Simulation summary

crystal; system; method; remark; decadic logarithm of the rate of passage over the barrier (s⁻¹ per empty site) starting from gas at 1 Torr and 100 °C; decadic logarithm of the rate of passage over the barrier (s⁻¹ per empty site) starting from gas at 1 Torr and 200 °C; decadic logarithm of the rate of passage over the barrier (s⁻¹ per empty site) starting from gas at 1 Torr and 300 °C; decadic logarithm of the rate of passage over the barrier (s⁻¹ per empty site) starting from gas at 1 Torr and 400 °C; log10(k/s⁻¹) from the adsorbed state at 100 °C; log10(k/s⁻¹) from the adsorbed state at 200 °C
α-cristobalite SiO2(101) at a hydroxyl coverage of 4.9 nm⁻² (one OH per silanol Si); "reaction O-SiH2Me* + H2O → O-SiHMe(OH)* + H2 (co-reactant's ligand exchange; following O-H* + SiH3Me → O-SiH2Me* + H2; the grafted Si is bonded to one O of the surface), 1.63 nm² cell"; transition-state theory on r2SCAN+rVV10; this method missed its lab check on barriers; -6.6; -5.2; -4.4; -3.8; -5.0; -1.8